{"compound": "underdense amorphous InGaZnO4 of density 5.53 g/cm³", "system": "O atom (bonded to 3 In and 1 Zn at 2.10 to 2.18 Å), defect-free, melt-quenched sample 3", "method": "r²SCAN with semicore states", "remark": "such values missed their lab check; a learned potential made the glass; the sign means little, as η is near 1", "¹⁷O quadrupole coupling constant (C_Q) [MHz]": -3.09}